r2SCAN molecular dynamics gives the recoil ejection of As from the surface of bare (110)-oriented GaAs surface (kick 50° from the outward normal at a random open azimuth to the As atom, which has 3 As-Ga bonds to the surface and is outermost, 1.35 nm² cell at 0 K) (remark: not checked against measurements) an estimated outward kinetic energy Ek retained by the arsenic atom after ejection by a recoil of 10.06 eV of 0.54 eV and an estimated outward kinetic energy Ek retained by the arsenic atom after ejection by a recoil of 12.99 eV of 2.78 eV.